[r2SCAN] Hf2TiPd4Sb4 (No. 121): NLO coefficient d_powder = 118 pm/V, largest second-harmonic generation d coefficient for all-parallel polarisations = 162 pm/V, Miller δ = 0.024 pm/V
[r2SCAN] alpha-TeO2: NLO coefficient d_powder = 0.00 pm/V, largest second-harmonic generation d coefficient for all-parallel polarisations = 0.00 pm/V
[r2SCAN] Ga2Se2S (No. 9): NLO coefficient d_powder = 16.6 pm/V, largest second-harmonic generation d coefficient for all-parallel polarisations = 38.1 pm/V, Miller δ = 0.118 pm/V
[r2SCAN] Y2ScInS6 (No. 146): NLO coefficient d_powder = 7.88 pm/V, largest second-harmonic generation d coefficient for all-parallel polarisations = 11.3 pm/V, Miller δ = 0.046 pm/V
[r2SCAN] ScIn3S6 (No. 146): NLO coefficient d_powder = 5.56 pm/V, largest second-harmonic generation d coefficient for all-parallel polarisations = 7.75 pm/V, Miller δ = 0.018 pm/V
[r2SCAN] PbZr3O8 (No. 121): NLO coefficient d_powder = 1.15 pm/V, largest second-harmonic generation d coefficient for all-parallel polarisations = 1.58 pm/V, Miller δ = 0.013 pm/V
[r2SCAN] BaBiO2(NO3) (No. 8): NLO coefficient d_powder = 2.88 pm/V, largest second-harmonic generation d coefficient for all-parallel polarisations = 4.50 pm/V, Miller δ = 0.213 pm/V
[r2SCAN] SiO2 (Cc): NLO coefficient d_powder = 0.27 pm/V, largest second-harmonic generation d coefficient for all-parallel polarisations = 0.45 pm/V, Miller δ = 0.178 pm/V
[r2SCAN] Se (No. 20): NLO coefficient d_powder = 33.7 pm/V, largest second-harmonic generation d coefficient for all-parallel polarisations = 46.0 pm/V, Miller δ = 0.103 pm/V
[r2SCAN] Nb2FeNiSn2 (I-42d): NLO coefficient d_powder = 167 pm/V, largest second-harmonic generation d coefficient for all-parallel polarisations = 228 pm/V, Miller δ = 0.013 pm/V
[r2SCAN] Ga4SnS7 (Pc): NLO coefficient d_powder = 7.02 pm/V, largest second-harmonic generation d coefficient for all-parallel polarisations = 15.2 pm/V, Miller δ = 0.074 pm/V
[r2SCAN+rVV10] Be(H2PO2)2 (No. 92): NLO coefficient d_powder = 0.00 pm/V, largest second-harmonic generation d coefficient for all-parallel polarisations = 0.00 pm/V